Simulation summary

| crystal | case | functional | remark | result |
|---|---|---|---|---|
| hydroxylated α-Al2O3(1-102), with 4.1 terminal OH and 4.1 bridging OH per nm², after adsorbing 4.9 HF per nm² | reaction HF(g) → HF(surface, split or whole), lateral cell area of 1.22 nm² | r²SCAN+rVV10 | not checked against measurements; the starting surface has a lower form | mean reaction energy (from zero up to this coverage) -2.25 eV; mean reaction energy (from 3.3 per nm² up to this coverage) -1.76 eV |
| iridium (100) surface, bare before adsorption, with 6.8 × 10¹⁴ O atoms/cm² adsorbed | reaction O(g) → O(surface), lateral cell area of 1.18 nm² | rev-vdW-DF2//r²SCAN+rVV10 | r2SCAN+rVV10 missed its lab check | mean reaction energy (from zero up to this coverage) -5.20 eV |
| CoSi$_{2}$(111) with Si–Co–Si trilayer termination and 3.6 S atoms nm⁻² adsorbed on the initially clean surface | reaction S(g) → S(surface), lateral cell area of 1.10 nm² | r²SCAN+rVV10 | not checked against measurements; a rebuilt layer, which a real surface needn't reach | mean reaction energy (from zero up to this coverage) -4.53 eV |
| initially adsorbate-free Si(111)-(2×2) with adatoms and rest atoms, bearing 3.9 adsorbed HF per nm² | reaction HF(g) → HF(surface, split or whole), lateral cell area of 1.53 nm² | rev-vdW-DF2//r²SCAN+rVV10 | r2SCAN+rVV10 missed its lab check on metals; a rebuilt layer, which a real surface needn't reach | mean reaction energy (from zero up to this coverage) -2.62 eV; mean reaction energy (from 2.0 per nm² up to this coverage) -2.34 eV |
| aluminum (100) surface, bare before adsorption, with 12.6 × 10¹⁴ Br atoms/cm² adsorbed | reaction Br(g) → Br(surface), lateral cell area of 1.27 nm² | RPBE//r²SCAN+rVV10 | r2SCAN+rVV10 missed its lab check; a rebuilt layer, which a real surface needn't reach | mean reaction energy (from zero up to this coverage) -2.52 eV |
| initially clean bixbyite Y$_{2}$O$_{3}$(111) with 1.5 O atoms per nm² each replaced by 2 Br | reaction O(surface) + Br2(g) → 2 Br(surface) + 1/2 O2(g), lateral cell area of 1.94 nm² | rev-vdW-DF2//r²SCAN+rVV10 | not checked against measurements | mean reaction energy (from zero up to this coverage) -1.91 eV |
| initially unpassivated 4H-SiC(11-20) with 18.6 nm⁻² adsorbed F | reaction HF(g) → F(surface) + 1/2 H2(g), lateral cell area of 1.07 nm² | RPBE//r²SCAN+rVV10 | r2SCAN+rVV10 missed its lab check on metals; a rebuilt layer, which a real surface needn't reach | mean reaction energy (from zero up to this coverage) -1.03 eV |
| fluorinated monoclinic ZrO2(001), with 7.5 bridging F per nm², after replacing 0.9 O per nm² by 2 F each | reaction O(surface) + F2(g) → 2 F(surface) + 1/2 O2(g), 1.07 nm² cell | r²SCAN+rVV10 | not checked against measurements; a rebuilt layer, which a real surface needn't reach | mean reaction energy (from zero up to this coverage) -5.02 eV |
| gold (111) surface, bare before adsorption, with 3.4 × 10¹⁴ Cl atoms/cm² adsorbed | reaction Cl(g) → Cl(surface), lateral cell area of 0.87 nm² | RPBE//r²SCAN+rVV10 | r2SCAN+rVV10 missed its lab check | mean reaction energy (from zero up to this coverage) -1.82 eV |
| ruthenium (10-10) surface, bare before adsorption, with 6.5 × 10¹⁴ F atoms/cm² adsorbed | reaction 1/2 F2(g) → F(surface), lateral cell area of 0.92 nm² | rev-vdW-DF2//r²SCAN+rVV10 | r2SCAN+rVV10 missed its lab check; its electronic state is in doubt; r2SCAN+rVV10's magnetism here may be an artefact | mean reaction energy (from zero up to this coverage) -3.23 eV; mean reaction energy (from 4.4 per nm² up to this coverage) -2.98 eV |
| tungsten (110) surface, bare before adsorption, with 14.2 × 10¹⁴ N atoms/cm² adsorbed | reaction NH3(g) → N(surface) + 3/2 H2(g), lateral cell area of 0.85 nm² | rev-vdW-DF2//r²SCAN+rVV10 | r2SCAN+rVV10 missed its lab check; a rebuilt layer, which a real surface needn't reach | mean reaction energy (from zero up to this coverage) -0.58 eV |
| reconstructed fluorinated rutile TiO$_{2}$(110) bearing terminal and bridging F, with 5.2 O/nm² each substituted by 2 F | reaction O(surface) + 2 HF(g) → 2 F(surface) + H2O(g), lateral cell area of 1.15 nm² | rev-vdW-DF2//r²SCAN+rVV10 | not checked against measurements; a rebuilt layer, which a real surface needn't reach; sensitive to the slab's thickness | mean reaction energy (from 3.5 per nm² up to this coverage) -0.80 eV |